First-principles data

The band of the O-H stretch of weakly hydrogen-bonded OH bonded to Hf and Si (one mode per cell) at the reacting site after the step Al-O-H* + HfCl4 → Al-O-HfCl3* + HCl (earlier: AlMe3 monomer binds at O-H and loses Me as CH4, then H2O replaces the grafted group's Me with OH, releasing CH4 (twice)) on hydroxylated α-cristobalite SiO2(101) (single silanols, 4.9 OH/nm²) (A_cell = 1.6 nm²) was studied in DFT (PBEsol) (remark: such values missed their lab check in r2SCAN+rVV10; the product may have lower forms), where its harmonic vibrational frequency equals 3199 cm⁻¹.